- Sr₂FeH₆ (Fm3̄m, cubic): HSE calculated bandgap 3.75 eV
- Sc₂AsPO₈ (I4̄m2, tetragonal), +1.5% (001) biaxial strain, out-of-plane dimension fixed: mBJ calculated bandgap 5.11 eV